Computed values

monoclinic Sc2Ag6As4O15N (Cm, No. 8) by HSE06 hybrid DFT => theoretical widest gap near the Fermi level 1.958 eV, theoretical gap between filled and empty levels 1.958 eV, largest spin moment on one atom 0.654 μB
monoclinic Tl4C2SeS5 (C2, No. 5) by mBEEF (remark: doubtful: it includes the strain energy of another functional's geometry) => energy of mixing from Tl2CS3 and Tl2CSe3 in the C2/c structure -2.906 meV/atom
TaW5Mo4 (P4/mmm), (110) surface, 4.5 Å film by BEEF-vdW => work function 4.74 eV
L12 FePd3 (Pm-3m), Sc substituting for Pd, 1 in 24 by optPBE-vdW (remark: doubtful: it includes the strain energy of another functional's geometry) => substitution energy -1.87 eV
CuGa5Te8 (P-42m), neutral Cu-on-Ga antisite (site 1 of 2), 28-atom cell, from the pure elements by r2SCAN meta-GGA => formation energy 0.91 eV
monoclinic Ta10W (C2/m, No. 12) by HSE03 => theoretical band gap 0.00 eV
LiLaPtSn (F-43m), Au substituting for Pt, 1 in 8 by DFT (PBEsol) => theoretical widest gap near the Fermi level 0.648 eV, theoretical gap between filled and empty levels 0.000 eV
monoclinic NbSnPt2S8 (C2/m, No. 12), neutral Pt-on-S antisite (PtS) (site 2 of 4), 24-atom supercell by TM (remark: doubtful: the average over energy may be far from the value at the Fermi level itself, and can even change the other way) => density of states within about 0.4 eV of the Fermi level 0.224 states/eV per atom
tetragonal Hf2Rh2Au (1 0 0) (P4/mbm, No. 127), t_film = 11.0 Å by HSE06 hybrid DFT (remark: doubtful: it includes the strain energy of another functional's geometry) => surface energy 1.81 J/m²
tetragonal TlCuMnSe2 (I-4m2, No. 119), In replacing Mn (InMn), substitution level 1/5 by r2SCAN meta-GGA (remark: not the ground state) => net spin moment of the cell 19.07 μB, largest spin moment on one atom 4.278 μB
CdSnP2 chalcopyrite, N replacing P (NP), substitution level 1/16 by HSE06 hybrid DFT => theoretical widest gap near the Fermi level 0.898 eV, theoretical gap between filled and empty levels 0.898 eV [experimental value: undoped CdSnP2 (chalcopyrite, I-42d): band gap 1.17 eV (direct, lowest interband transition A)]
w-BN, Se replacing B (SeB), substitution level 1/24 by r2SCAN meta-GGA => net spin moment of the cell 1 μB, largest spin moment on one atom 0.198 μB
hexagonal BaAlGaO4 (P63, No. 173) by WC (remark: doubtful: it includes the strain energy of another functional's geometry) => energy of mixing from BaAl2O4 and BaGa2O4 in the P6322 structure 3.111 meV/atom
Co3Si (Pmmn), (100) surface, 7.9 Å film by r²SCAN+rVV10 => surface energy 2.07 J/m²
ZrSn4S2Se8 (Cm), sheet, 2 layers by HSE06+D3(BJ) => theoretical smallest direct gap 1.386 eV
thortveitite-type In2Si2O7, Mn replacing In (MnIn), substitution level 1/6 by HSEsol => theoretical widest gap near the Fermi level 3.177 eV, theoretical gap between filled and empty levels 3.177 eV, net spin moment of the cell 4 μB, largest spin moment on one atom 3.540 μB
Zr2Pt2GaAl (P-6m2), Ge substituting for Ga, 1 in 6 by r²SCAN+rVV10+SOC (remark: doubtful: it includes the strain energy of another functional's geometry) => substitution energy 0.16 eV
In4Al3As2Sb5 (Cm), Mg substituting for In (site 3 of 4), 1 in 12 by r2SCAN meta-GGA => lattice constant a 7.624 Å, lattice constant b 4.402 Å, lattice constant c 25.63 Å, mean distance from the doped site to its 4 nearest neighbours 2.754 Å, change in volume per atom -0.559 %
tetragonal CeRuSiH (1 0 0) (P4/nmm, No. 129), t_film = 8.3 Å by BEEF-vdW => density of states within about 0.2 eV of the Fermi level 1.318 states/eV per atom, spin polarisation near the Fermi level 55.42 %, largest spin moment on one atom 0.673 μB
V4CuTe8 (F-43m), (001) surface, 16.1 Å film by r2SCAN meta-GGA => net magnetic moment 0.49 μB per atom
rhombohedral V2GaC (11-20) (R3m, No. 160), t_film = 7.2 Å by DFT (PBEsol) => mean distance to the nearest neighbour 2.111 Å, distance between the film's outermost nuclei 5.885 Å, shortest distance between two atoms 1.890 Å
ThCr2Si2-type SrCo2Si2 (1 0 0) (I4/mmm, No. 139), t_film = 5.8 Å by DFT (PBEsol) => surface energy 1.70 J/m²
cubic BaSrAl4 (F-43m, No. 216), neutral Sr-on-Ba antisite (SrBa), 24-atom supercell by DFT (PBEsol) => density of states within about 0.4 eV of the Fermi level 0.510 states/eV per atom
cubic U3Bi4 (I-43d, No. 220), Sn replacing Bi (SnBi), 12.5% Sn doping by DFT-LDA => density of states within about 0.4 eV of the Fermi level 2.966 states/eV per atom, spin polarisation near the Fermi level 77.31 %, net spin moment of the cell 11.92 μB, largest spin moment on one atom 1.866 μB
tetragonal Gd2CoAl4Ge2 (I4/mmm, No. 139) by PBEsol+DMFT => largest lasting moment of a d shell in the paramagnet 0.041 μB, largest instantaneous moment of a d shell 1.297 μB, mass enhancement of the quasiparticles 1.048
trigonal BaIrGaO6 (P312, No. 149) by r2SCAN meta-GGA => formation energy -1.59 eV per atom
triclinic Cd3Tl2Sb3 (P-1, No. 2), Pb replacing Sb (PbSb) (next to 3 Cd and 1 Sb), substitution level 1/12 by SCAN+rVV10 (remark: doubtful: it includes the strain energy of another functional's geometry) => substitution energy 0.48 eV
rhombohedral YMn3Al3GaO12 (R-3, No. 148) by PBEsol+DMFT (remark: not the ground state) => largest lasting moment of a d shell in the paramagnet 3.955 μB, largest instantaneous moment of a d shell 4.033 μB
HfNi3Zn2 (P-3m1), Cd substituting for Zn (next to 3 Hf, 8 Ni and 3 Zn), 1 in 12 by HSE06 hybrid DFT => substitution energy 0.67 eV
Zn4S3Te (P-4m2) by HISS+SOC => theoretical widest gap near the Fermi level 2.385 eV, theoretical gap between filled and empty levels 2.385 eV
3R-LaCuO2, Bi replacing Cu (BiCu), substitution level 1/8 by vdW-DF-cx => net spin moment of the cell 1.996 μB
tetragonal Sc2RuSn (P4/mmm, No. 123) by MACE-MPA-0 (machine-learned potential) => formation energy -0.63 eV per atom